Crystal & Space group & System & Theory & Remark & Static ε$_r$ \\
\hline
KAsF4 & C2 & +1.5% biaxial strain in the (001) plane & r2SCAN+D3(BJ)-ATM & - & 6.0 \\
BrIOSr$_2$ & Ima2 & ε$_{biax}$ = +0.75% in the (100) plane & PBEsol & - & 11.3 \\
FH$_3$K$_2$Mg & Immm & pressure: 4.5 GPa & PBEsol & - & 6.4 \\
HgMg$_2$Se$_5$Zn$_2$ & I$\bar{4}$m2 & pressure: 1 GPa & PBEsol & doubtful & 11.0 \\